Computed values

HSE06 ΔSCF on r2SCAN+rVV10 geometries run on (0001) face of beta-Si₃N₄ with surface densities of 6.0 nm⁻² F and 6.0 nm⁻² NH, Cl atom (bonded to Ta; Cl-Ta 2.24 Å) of intact adsorbed TaCl5, areal coverage of 0.67 per square nanometer (remark: not checked against measurements) finished: core-level Cl 2p3/2 binding-energy shift (relative to Cl bonded to Ta in gaseous TaCl5, a mean over 5 such atoms) = -0.39 eV
r2SCAN+rVV10 run on initially bare Si(111), with adatoms and rest atoms (2×2), after adsorbing 3.9 HBr per nm², 1.53 nm² cell (remark: a rebuilt layer, which a real surface needn't reach) finished: mean Bader charge (added H bonded to 1 Si) = -0.65 e, mean H-Si bond length (added H bonded to 1 Si) = 1.488 Å
r2SCAN+rVV10//rev-vdW-DF2 run on SiBrCH₃(ads) → SiCH₃(ads) + Br(ads) on Si-terminated Mo₅Si₃(110) (remark: not checked against measurements) finished: reaction energy (each species adsorbed separately) = -0.57 eV
HSE06 ΔSCF on r2SCAN geometries run on amorphous In-Ga-Zn-O (In:Ga:Zn = 4:1:1), In atom (neighbours O at 2.07, 2.08, 2.17, 2.17 and 2.44 Å; nearest metal Ga at 3.00 Å), pristine, quenched model 6 (remark: not checked against measurements; a learned potential made the glass) finished: core-level In 3d binding-energy shift (relative to its element's mean in the defect-free film) = 0.37 eV
HSE06 run on In₃AlAs₄ [P-43m, No. 215], Pt on the In site (Pt_In), ordered phase of the alloy finished: zero phonon line (hole capture at charge -1) = 0.63 eV
r2SCAN on HSE06 geometries run on h-BN [P63/mmc], O on N's site next to O on N's site, at the measured lattice, charge -1, spin 1/2, about C1 symmetry, nucleus: O with 2 B at 1.37 Å, part of the defect, 2.56 Å from the atom with the most spin finished: net spin on the atom (in its Voronoi cell) = 0.007 electrons
HSE06-D3(BJ)//r2SCAN+rVV10 run on α-cristobalite SiO₂(101) with a single-silanol surface concentration of 4.9 × 10¹⁴ cm⁻², reaction Ge-O-H* + AlMe3 → Ge-O-AlMe2* + CH4 (next cycle's ligand exchange; following O-H* + GeCl4 → O-GeCl3* + HCl and then O-GeCl3* + H2O → O-GeCl2(OH)* + HCl and then O-GeCl2(OH)* + H2O → O-GeCl(OH)2* + HCl and then O-GeCl(OH)2* + H2O → O-Ge(OH)3* + HCl; the grafted Ge is bonded to one O of the surface), in-plane supercell area of 1.63 nm² (remark: r2SCAN+rVV10 missed its lab check on barriers) finished: activation barrier (from the adsorbed state) = 0.53 eV, transition-state energy (relative to the separated reactants) = -0.65 eV, reverse barrier (from the adsorbed products) = 1.60 eV
r2SCAN run on OsAl [Pm-3m, No. 221], argon trapped by the aluminum vacancy, 7 Al and 4 Os neighbouring Ar, after migration of one Os from its own sublattice to that of Al (remark: not checked against measurements; the small cell strains the interstitial, raising its energy; the lone vacancy reconstructs, with one Os atom moved from its own site to a site of Al) finished: binding energy of interstitial Ar to the vacancy (positive if they attract, without zero-point energy) = 6.30 eV, binding energy of interstitial Ar to the vacancy (positive if they attract, with zero-point energy) = 6.31 eV
rev-vdW-DF2 run on pristine Ni(111), ordered monolayer of the alcohol C10H5F17O (R-OH → RO* + ½ H2, R = 1H,1H,2H,2H-perfluorodecyl), 2.4 molecules/nm², 1 per cell (remark: not checked against measurements) finished: reaction energy per molecule (from the uncoated surface and the gas, negative if favourable) = -1.28 eV, reaction energy per area (from the uncoated surface and the gas, negative if favourable) = -3.1 eV/nm², work function of the uncoated surface = 5.37 eV
r2SCAN run on Ru2Al3 [I4/mmm], free-standing 1.43 nm thick (001) film, 10 atomic layers, both faces Al-terminated and cut 1.26 Å above the next Ru layer, 300 K, current along [010] (remark: not checked against measurements) finished: ballistic conductance per width (Fermi level shifted by -0.2 eV) = 9.93 G₀/nm, ballistic conductance per width (Fermi level shifted by -0.1 eV) = 9.46 G₀/nm, ballistic conductance per width (Fermi level shifted by +0.1 eV) = 8.60 G₀/nm, ballistic conductance per width (Fermi level shifted by +0.2 eV) = 8.19 G₀/nm
r2SCAN+rVV10 run on freestanding Hf₀.₅Zr₀.₅O₂ membrane with (001) faces and 6 cation layers, derived from the monoclinic P21/c polymorph, 2×1 cell with Hf and Zr in alternating planes, unpassivated surfaces, 2 In replacing Hf and 1 O vacancy per 53-Å² cell, dopants in cation layer 2 counted from the side with the lower vacuum level before doping (remark: this method missed its lab check; includes a lasting rearrangement of the host) finished: segregation energy from the film's middle (negative if favorable) = -0.172 eV per In
r2SCAN+rVV10 run on otherwise clean InP(111)A-2×2, reaction AsH2C(CH3)3(g) + CH3* → AsHC(CH3)3* + CH4(g) (exchange with a surface group; the molecule's H atom bonds to the surface group's C atom, and the rest of the molecule stays on the surface) at a surface In atom, a neighbouring P bears H, 1.80 nm² cell finished: zero-point correction to the activation barrier (from the adsorbed state) = -0.07 eV, zero-point correction to the transition-state energy (relative to the separated reactants) = -0.06 eV, zero-point correction to the adsorption energy before reaction = 0.01 eV, zero-point correction to the reaction energy (from the separated reactants to the separated products) = 0.04 eV
rev-vdW-DF2 on r2SCAN+rVV10 geometries run on amorphous ZnSnO3, reaction Zn-O + H2O → Zn-OH + H-O of one molecule with one Zn-O bond, at one 2 Å bond picked for a low transition state, with the attacked Zn bonded to 4 O, and the leaving O to 2 Zn and 1 Sn at angles of 97° and 125° to the bond (remark: barely checked against measurements; a learned potential made the glass; other bonds change too; probably about 0.2 eV too low, to judge by coupled cluster on molecules; the search is unsure in glasses with a metal; includes a lasting rearrangement of the glass) finished: transition-state energy (relative to the free gas and the empty glass) = 0.46 eV
r2SCAN run on Pca2₁ HfO₂ with 6.25% Sr on cation sites, compensated by vacancies on 3.12% of O sites, (001) film with εxx = εyy = -2% in the film plane, one Hf₃₀Sr₂O₆₂ SQS supercell, homogeneous reversal via space group Pbcm, O atoms traversing the cation planes (remark: not checked against measurements) finished: switching barrier = 136.7 meV per formula unit, energy of the reversed state relative to the start, with the dopants left in place = 0.0 meV per formula unit, spontaneous polarization (half the charge switched along c) = 62.7 μC/cm²
harmonic transition-state theory on r2SCAN+rVV10//rev-vdW-DF2 run on dissociation of adsorbed SiCl₃ into SiCl₂* and Cl* on the Ru/Si-terminated (110) surface of CsCl-type RuSi at an extra Si precoverage of 14.4 nm⁻², in-plane cell area 0.97 nm² (remark: the same calculation in rev-vdW-DF2 missed its lab check on clean surfaces' barriers) finished: log10 of the forward rate constant in s⁻¹ (200 °C) = 5.5, log10 of the forward rate constant in s⁻¹ (300 °C) = 6.7, log10 of the forward rate constant in s⁻¹ (400 °C) = 7.6
r2SCAN run on amorphous In-Ga-Zn-O (In:Ga:Zn = 1:1:4), O atom (bonded to 1 Ga and 2 Zn; 3.01 Å from the defect) at an O vacancy holding one H (charge +1; as H on metal; the missing O was bonded to 1 In and 2 Zn; nearest metals Zn at 1.7 Å, Zn at 1.7 Å, Zn at 2.8 Å, In at 3.0 Å and In at 3.3 Å) (remark: such values missed their lab check; a learned potential made the glass; includes a lasting rearrangement of the glass) finished: quadrupole coupling C_Q of ¹⁷O = 4.67 MHz, field-gradient asymmetry η = 0.36